{"compound": "bare Cu(111) versus α-cristobalite SiO2(101) with 4.9 NH2 per nm²", "system": "initial uptake of methoxo(methyl)bis(methylcyclopentadienyl)hafnium with no inhibitor, p_precursor = 10 Pa", "method": "transition-state theory on optB88-vdW//r²SCAN+rVV10 (no better than guessing on published processes)", "remark": "r2SCAN+rVV10 missed its lab check on sticking probabilities; first steps on ideal surfaces, not a film's selectivity; the limits are for a further step that takes 1 s or no time; the slab has a lower form; this approach missed its lab check on selectivity; uptake on Cu(111) may be too high", "lower limit of log10 of the uptake rate on Cu(111) over that on aminated cristobalite (150 °C)": 0.3, "lower limit of log10 of the uptake rate on Cu(111) over that on aminated cristobalite (250 °C)": 0.4, "lower limit of log10 of the uptake rate on Cu(111) over that on aminated cristobalite (350 °C)": 0.6, "upper limit of log10 of the uptake rate on Cu(111) over that on aminated cristobalite (150 °C)": 8.5, "upper limit of log10 of the uptake rate on Cu(111) over that on aminated cristobalite (250 °C)": 7.1, "upper limit of log10 of the uptake rate on Cu(111) over that on aminated cristobalite (350 °C)": 6.2}